Computed values

## O vacancy near the SiO<sub>2</sub>/Si<sub>0.75</sub>Ge<sub>0.25</sub>(001) interface, Si<sub>0.75</sub>Ge<sub>0.25</sub> coherently strained to Si, 0.1 Å into the amorphous SiO2 from interface 1, total charge 0, reaction: Si-Si + H2O → Si-OH + H-Si
HISS results
remark: one path at one site in one model; not checked against measurements
initial-state energy, E<sub>IS</sub>, with the lone neutral site and H<sub>2</sub>O in the gas phase as the energy zero: 0.26 eV
ΔE<sub>TS</sub> vs. neutral site + H<sub>2</sub>O(g): 1.90 eV
ΔE<sub>FS</sub> vs. neutral site + H<sub>2</sub>O(g): -1.08 eV

## regular In–O bond near the a-SiO<sub>2</sub>/a-InGaZnO<sub>4</sub> interface (model 2), 0.4 Å into the amorphous SiO2 from interface 1, total charge 0, reaction: In-O + H2O → In-OH + H-O
r2SCAN results
remark: one path at one site in one model; the bonds that change differ from those named; an end point may not be fully relaxed; the start differs between HSE06 and r2SCAN; not checked against measurements
initial-state energy, E<sub>IS</sub>, with the lone neutral site and H<sub>2</sub>O in the gas phase as the energy zero: 0.26 eV

## an O vacancy near the interface of nitrided SiO2 on the polar faces of 4H-SiC, 0.4 Å into the amorphous SiO2 from interface 1, the Si face, (0001), of 4H-SiC against nitrided SiO2, total charge 0, reaction: Si-Si + H2O → Si-OH + H-Si
HSE06 results
remark: one path at one site in one model; may include a change elsewhere in the stack; not checked against measurements
initial-state energy, E<sub>IS</sub>, with the lone neutral site and H<sub>2</sub>O in the gas phase as the energy zero: -0.04 eV
ΔE<sub>TS</sub> vs. neutral site + H<sub>2</sub>O(g): 0.97 eV
ΔE<sub>FS</sub> vs. neutral site + H<sub>2</sub>O(g): -0.87 eV

## intact Zn–O bond near the amorphous Al<sub>2</sub>O<sub>3</sub>/amorphous InGa<sub>3</sub>Zn<sub>2</sub>O<sub>8</sub> interface, 1.6 Å into the amorphous InGa3Zn2O8 from interface 1, total charge 0, reaction: Zn-O + H2O → Zn-OH + H-O
r2SCAN+rVV10 results
remark: one path at one site in one model; the bonds that change differ from those named; not checked against measurements
initial-state energy, E<sub>IS</sub>, with the lone neutral site and H<sub>2</sub>O in the gas phase as the energy zero: -0.82 eV
ΔE<sub>TS</sub> vs. neutral site + H<sub>2</sub>O(g): -0.02 eV
ΔE<sub>FS</sub> vs. neutral site + H<sub>2</sub>O(g): -0.52 eV

## intact Hf–O bond near the amorphous HfO<sub>2</sub>/amorphous In<sub>2</sub>O<sub>3</sub> interface, 1.5 Å into the amorphous HfO2 from interface 2, total charge 0, reaction: Hf-O + H2O → Hf-OH + H-O
HISS results
remark: one path at one site in one model; the bonds that change differ from those named; not checked against measurements
initial-state energy, E<sub>IS</sub>, with the lone neutral site and H<sub>2</sub>O in the gas phase as the energy zero: -0.03 eV
ΔE<sub>TS</sub> vs. neutral site + H<sub>2</sub>O(g): 0.93 eV
ΔE<sub>FS</sub> vs. neutral site + H<sub>2</sub>O(g): 0.63 eV